DFT results

Fe2Si5 (space group #123) by PBE -> volume 13.2 Å³ per atom
Co5NbTa2Ti2 (space group #123), -1.5% biaxial strain in the (110) plane by PBE -> volume 13.6 Å³ per atom